Q: What does MACE-MPA-0 (machine-learned potential) give for orthorhombic MnCoPd3Pt3 [Pmm2] (under +6.75% shear between [010] and [100])?
A: The strain-induced change in total energy is 22.65 meV per atom and the shear stress τ is 7.191 GPa.

Task: estimate the GFN1-xTB (tight binding) result for trigonal Sn3Ge4Si5 [P3m1] ((0001) biaxial strain, ε∥ = -1.5%, ε⊥ = 0).
Answer: strain-induced change in total energy 5.331 meV per atom and average in-plane stress (tensile positive) -2.312 GPa

Task: estimate the MACE-MPA-0 (machine-learned potential) result for FeB-type HfSi (under uniaxial strain of -1% in the [100] direction).
Answer: strain-induced change in total energy 1.076 meV per atom and uniaxial stress σ (positive in tension) -2.014 GPa

Task: estimate the PET-OMAD-S (machine-learned potential) result for rhombohedral Zr5C2N3 [R-3m] ((0001) biaxial strain, ε∥ = +3%, ε⊥ = 0).
Answer: strain-induced change in total energy 34.45 meV per atom and average in-plane stress (tensile positive) 13.95 GPa

Task: estimate the PET-OMAD-S (machine-learned potential) result for trigonal ordered In0.25Ga0.25Al0.5N [P3m1] (under uniaxial strain of -1% in the [1-100] direction).
Answer: strain-induced change in total energy 0.908 meV per atom and uniaxial stress σ (positive in tension) -2.391 GPa

Task: estimate the CHGNet 0.3.0+D3(BJ) (machine-learned potential) result for rhombohedral LaBiAl2O6 [R32] (-0.75% equibiaxial strain in (0001)).
Answer: strain-induced change in total energy 1.191 meV per atom and average in-plane stress (tensile positive) -2.160 GPa

Q: What does PBE+D3(BJ) give for trigonal HfZrSnS6 [P3m1] (+1% equibiaxial strain in (0001))?
A: The strain-induced change in total energy is 1.926 meV per atom and the average in-plane stress (tensile positive) is 1.559 GPa.

Task: estimate the GGA-PBE result for orthorhombic BaPbTi2O6 [Imm2] (-1% equibiaxial strain in (001)).
Answer: strain-induced change in total energy 2.478 meV per atom and average in-plane stress (tensile positive) -3.019 GPa